Q: What does PBEsol ΔSCF on r2SCAN+rVV10 geometries give for a C atom (bonded to 2 H, N and C; one of 2 alike) of intact adsorbed trimethyl(pyrrolidino)silane on hydroxylated monoclinic HfO2(-111), with 2.3 terminal OH and 2.3 bridging OH per nm² (coverage 0.76 per nm²) (remark: not checked against measurements)?
A: The core-level C 1s binding-energy shift (relative to C bonded to 2 H, N and C in gaseous SiMe3(NC4H8)) is -0.40 eV.